Crystal	Space group	Method	Result
intermetallic Sc₈Co₂Al	C2/m	r2SCAN	average atomic basin volume of scandium from Bader analysis 15.2 Å3; average atomic basin volume of cobalt from Bader analysis 34.5 Å3; average atomic basin volume of aluminum from Bader analysis 41.2 Å3
intermetallic La₂AgGa₄Al₃	P-4m2	r2SCAN	average atomic basin volume of lanthanum from Bader analysis 23.4 Å3; average atomic basin volume of silver from Bader analysis 22.0 Å3; average atomic basin volume of gallium from Bader analysis 24.8 Å3; average atomic basin volume of aluminum from Bader analysis 12.6 Å3
intermetallic LaNi₄Ir	Cmmm	r2SCAN	average atomic basin volume of lanthanum from Bader analysis 18.9 Å3; average atomic basin volume of nickel from Bader analysis 12.4 Å3; average atomic basin volume of iridium from Bader analysis 19.8 Å3
MoPt6Al	P4/mmm	r2SCAN	average atomic basin volume of molybdenum from Bader analysis 12.2 Å3; average atomic basin volume of platinum from Bader analysis 17.1 Å3; average atomic basin volume of aluminum from Bader analysis 5.6 Å3
strontium rhodium hafnium oxide (Sr₂RhHfO₆)	C2/m	r2SCAN	average atomic basin volume of strontium from Bader analysis 16.0 Å3; average atomic basin volume of rhodium from Bader analysis 10.5 Å3; average atomic basin volume of hafnium from Bader analysis 9.6 Å3; average atomic basin volume of oxygen from Bader analysis 12.7 Å3
yttrium copper silicide (Y₃Cu₄Si₄)	Immm	r2SCAN	average atomic basin volume of yttrium from Bader analysis 14.7 Å3; average atomic basin volume of copper from Bader analysis 14.6 Å3; average atomic basin volume of silicon from Bader analysis 20.4 Å3
intermetallic Ni₈RuRh₂	C2/m	r2SCAN	average atomic basin volume of nickel from Bader analysis 10.6 Å3; average atomic basin volume of ruthenium from Bader analysis 14.0 Å3; average atomic basin volume of rhodium from Bader analysis 14.5 Å3
intermetallic YAg₂Ga	P6₃/mmc	r2SCAN	average atomic basin volume of yttrium from Bader analysis 16.0 Å3; average atomic basin volume of silver from Bader analysis 22.5 Å3; average atomic basin volume of gallium from Bader analysis 20.3 Å3